We ran r²SCAN on the (110) facet of IrYNaO₄ in Pnma, No. 62 and found that its valence band maximum below the vacuum level is 3.42 eV.

We ran r²SCAN on the (101) facet of ZnAg₂SiO₄ in I4̄, No. 82 (remark: may be polar) and found that its surface energy per unit area is 0.83 J m-2.

We ran r²SCAN on Hf5C4N in Immm and found that its total magnetic moment per atom is 0.00 μB/atom.

We ran r²SCAN on ordered Mn₃Ge₀.₅Si₀.₅ in C2/m, No. 12 and found that its incompressibility is 63 GPa.